Simulation summary

| Crystal | Space group | System | Method | Result |
|---|---|---|---|---|
| chalcopyrite magnesium silicon arsenide | I-42d | - | PBEsol | lowest zone-centre optic mode frequency (negative when imaginary) 71.12 1/cm; directionally averaged lattice thermal conductivity κ_L at 300 K 11.61 W m-1 K-1; 300 K lattice thermal conductivity (LTC) transverse to the c axis 11.83 W m-1 K-1; c-axis lattice thermal conductivity at 300 K 11.18 W m-1 K-1; orientation-averaged phonon thermal conductivity at 300 K for isotopically pure material 11.73 W m-1 K-1 |
| ordered Mg₀.₂Hg₀.₆Zn₀.₂Te | R3m | at 3 GPa | PBEsol | computed E_g 0.00 eV |